ordered Ga0.5Al0.5 (R-3m), Sn on the Ga site (Sn(Ga)), 25% Sn doping | vdW-DF-cx (remark: doubtful: the k-mesh, or the interpolation on it, may be too coarse) | density of states within about 0.4 eV of the Fermi level: 0.403 states/eV per atom
Ag2NiSn (P4/nmm), Cd on the Ag site (Cd(Ag)) (13-fold site), 25% Cd doping | DFT (PBEsol) | density of states within about 0.4 eV of the Fermi level: 0.407 states/eV per atom
CaCoAuAl9 (P-6m2), Si substituting for Al (10-fold site), 1 in 18 | DFT (r2SCAN) | density of states within about 0.4 eV of the Fermi level: 0.369 states/eV per atom
VSSe, ultrathin sheet | PW91 | density of states within about 0.4 eV of the Fermi level: 0.607 states/eV per atom | spin polarisation near the Fermi level: 9.03 % | largest spin moment on one atom: 0.628 μB
TiMoS4 (P-6m2), Nb on the Mo site (Nb(Mo)), sublattice concentration 1/4 | DFT (PBE) | density of states within about 0.4 eV of the Fermi level: 0.354 states/eV per atom
fluorite-type Al2Cu, Ge on the Al site (Ge(Al)), 6.25% Ge doping | WC | density of states within about 0.4 eV of the Fermi level: 0.282 states/eV per atom
WMoTe4 (P21/m), Cl substituting for Te (site 3 of 4), 1 in 16 | DFT (PBE) | density of states within about 0.4 eV of the Fermi level: 0.342 states/eV per atom
Zr2N (P42/mnm) | DFT (PBE) | density of states within about 0.4 eV of the Fermi level: 0.510 states/eV per atom
AgSnSe2 (R-3m) | DFT (PBEsol) | density of states within about 0.4 eV of the Fermi level: 0.283 states/eV per atom
Zr3CN2 (P-3m1) | DFT (PBEsol) | density of states within about 0.4 eV of the Fermi level: 0.269 states/eV per atom
ordered W0.5Mo0.5N (P3m1) | DFT (LDA) | density of states within about 0.4 eV of the Fermi level: 0.369 states/eV per atom
TaWO4 (Cmmm), Cl on the O site (Cl(O)) (next to 1 Ta and 2 W), 12.5% Cl doping | DFT (PBEsol) (remark: doubtful: the cells may differ in a second way, such as a distortion that only some of them made, so their differences needn't come from the stated change) | density of states within about 0.4 eV of the Fermi level: 0.338 states/eV per atom
ordered HgS0.5Te0.5 (R3m), Se on the Te site (Se(Te)), sublattice concentration 1/7 | DFT (PBEsol) (remark: doubtful) | density of states within about 0.4 eV of the Fermi level: 0.084 states/eV per atom
CSi7 (R3m), Al on the C site (Al(C)), sublattice concentration 1/4 | PW91 | density of states within about 0.4 eV of the Fermi level: 0.176 states/eV per atom
WVS4 (P-6m2), Cr on the W site (Cr(W)), sublattice concentration 1/4 | PBE+D3(BJ) | density of states within about 0.4 eV of the Fermi level: 0.305 states/eV per atom | spin polarisation near the Fermi level: -17.82 % | net spin moment of the cell: 2.952 μB | largest spin moment on one atom: 0.689 μB
Fe3CoNi8 (Pmmm) | DFT (PBE) | density of states within about 0.4 eV of the Fermi level: 0.791 states/eV per atom | spin polarisation near the Fermi level: -53.84 % | largest spin moment on one atom: 2.842 μB
Ni2Al5 (C2/m), neutral Al vacancy (next to 8 Al and 5 Ni), 28-atom cell | optB88-vdW | density of states within about 0.4 eV of the Fermi level: 0.360 states/eV per atom
MoVS4 (P-6m2), Fe on the vanadium site (Fe(V)), sublattice concentration 1/4 | r²SCAN+D3(BJ) (remark: doubtful) | density of states within about 0.4 eV of the Fermi level: 0.128 states/eV per atom | spin polarisation near the Fermi level: -16.11 % | net spin moment of the cell: 0.986 μB | largest spin moment on one atom: 1.618 μB
Ag2FeNi3O8 (R-3m) | DFT (PBEsol) (remark: doubtful) | density of states within about 0.4 eV of the Fermi level: 0.512 states/eV per atom | spin polarisation near the Fermi level: -46.46 %
HfZrCN (R3m), W on the Zr site (W(Zr)), sublattice concentration 1/7 | DFT (PBEsol) | density of states within about 0.4 eV of the Fermi level: 0.240 states/eV per atom
Ti4Al2CN (P-3m1) | DFT (LDA) | density of states within about 0.4 eV of the Fermi level: 0.437 states/eV per atom
C15 ZrCo2 (Fd-3m) | DFT (r2SCAN) | density of states within about 0.4 eV of the Fermi level: 1.192 states/eV per atom
HfTiVN3 (P3m1) | DFT (r2SCAN) | density of states within about 0.4 eV of the Fermi level: 0.499 states/eV per atom
LiFeAs (P4/nmm), Mg on the Li site (Mg(Li)), sublattice concentration 1/8 | DFT (PBE) (remark: doubtful) | density of states within about 0.4 eV of the Fermi level: 0.620 states/eV per atom | spin polarisation near the Fermi level: -7.28 % | net spin moment of the cell: 2.39 μB | largest spin moment on one atom: 1.330 μB
Pt3CuAl4 (R3), Si substituting for Al (next to 1 Cu and 6 Pt), 1 in 16 | DFT (PBE) | density of states within about 0.4 eV of the Fermi level: 0.249 states/eV per atom
Mo2WGeSi5 (Cm) | DFT (PBE) | density of states within about 0.4 eV of the Fermi level: 0.156 states/eV per atom | energy of mixing from W3GeSi5 and Mo3GeSi5 in the Cm structure: -4.919 meV/atom
CoNiGe2 (Pmn21), neutral Ni-on-Co antisite defect (Ni(Co)), 32-atom supercell | DFT (PBEsol) | density of states within about 0.4 eV of the Fermi level: 0.414 states/eV per atom
InAlNSb (R3m), Se on the N site (Se(N)), 14.3% Se doping | DFT (LDA) | density of states within about 0.4 eV of the Fermi level: 0.234 states/eV per atom
ZrMoS4 (Pmma), neutral S-on-Mo antisite defect (S(Mo)), 24-atom supercell | rSCAN | density of states within about 0.4 eV of the Fermi level: 0.437 states/eV per atom
Na2BaNBr (P4/mmm), Cd substituting for Na, 12.5% Cd | RPBE | density of states within about 0.4 eV of the Fermi level: 0.154 states/eV per atom
Hf3C2N (C2/m) | DFT (PBE) | density of states within about 0.4 eV of the Fermi level: 0.184 states/eV per atom
ordered Hf0.5Zr0.5N (P-6m2) | DFT (PBE) | density of states within about 0.4 eV of the Fermi level: 0.244 states/eV per atom